Computed values

crystal; space group; method; result
Ba₄BiPd; C2/c, No. 15; r2SCAN; magnetic moment 0.07 μB per atom
Ho(CO3)(OH); P212121; r2SCAN; "electron density of states mass 11 m_e; effective density of conduction states at 300 K 9e+20 per cm³; distance to the next conduction band 0.00 eV; hole mass 3.1 m_e; hole density of states mass 4.2 m_e; effective density of valence states at 300 K 2.2e+20 per cm³"
As₂AuIn; P2/m, No. 10; r2SCAN; "absorption of a small sphere in water (400 to 700 nm) 12 μm²/μm³; absorption of a small sphere in water (700 to 1350 nm) 4.1 μm²/μm³"
Co₂InY₃; P4/mmm, No. 123; r2SCAN; mean interband ε2 from 800 to 2500 nm 18
F₄GeNi; Pmn2₁, No. 31; r²SCAN+U; formation energy -2.10 eV per atom
C₁₀H₅FO₃; P1̄, No. 2; r²SCAN+rVV10; "gap slope with pressure -68.2 meV/GPa; theoretical gap slope with log volume 0.96 eV; theoretical least direct gap slope with log volume 0.80 eV; hydrostatic bulk modulus 14.2 GPa"
CaCo₂Zn₉; I4₁/amd, No. 141; r2SCAN; volume 14.9 Å³ per atom
Al₂Ba₃H₆O₁₈P₆; R3̄, No. 148; HSE06; "theoretical least direct gap 7.26 eV; theoretical band gap with spin-orbit coupling 7.11 eV"
Cu₆VZn₅; Cmmm, No. 65; r2SCAN; states at the Fermi level 0.28 per eV per atom
CuMoTeO6; P21212; r²SCAN+U+rVV10; formation energy -1.40 eV per atom
NiO₄TiZn; Imma, No. 74; r²SCAN+U; "mean Bader basin volume (Zn) 10.7 Å³; mean Bader basin volume (Ni) 8.6 Å³; mean Bader basin volume (Ti) 6.8 Å³; mean Bader basin volume (O) 12.0 Å³"
Ag₅Ca₂Mg; I4/mmm, No. 139; r2SCAN; "quadrupole coupling size (Mg) 0.898 MHz; highest NQR line (Mg) 0.269 MHz"
Y2Zn2Ge3; Cmcm; r2SCAN; mean interband ε2 from 800 to 2500 nm 40
Ba2RhPt3Bi4; P-4m2; r²SCAN+rVV10; "electrons per atom (filled shells, Bi 6s) 1.8; band centre from the Fermi level (filled shells, Bi 6s) -11.35 eV; electrons per atom (filled shells, Bi 6p) 3.5; band centre from the Fermi level (filled shells, Bi 6p) -3.45 eV"
Hf₄N₅Sc; I4/m, No. 87; r2SCAN; "electrons per atom (filled shells, Sc 3d) 1.6; band centre from the Fermi level (filled shells, Sc 3d) -4.33 eV; electrons per atom (filled shells, Hf 5d) 2.4; band centre from the Fermi level (filled shells, Hf 5d) -4.78 eV; electrons per atom (filled shells, N 2p) 4.2; band centre from the Fermi level (filled shells, N 2p) -5.65 eV"
Br₆Li₂MnNa; P1, No. 1; r²SCAN+U+rVV10; volume 24.8 Å³ per atom